Calculated properties

crystal, symmetry, system, functional, result
Pt4AgCuIn2, "P4/mmm, tetragonal", -3% strain applied along the [110] axis, LDA, V/N 15.3 Å³/atom
AuCuSn2, "P-3m1, trigonal", +3% axial strain along [0001] at fixed cross-section, LAK, mean density of states in a window of roughly ±0.2 eV centred on E_F 0.307 states/eV per atom; average Fermi velocity 11.80 10⁵ m/s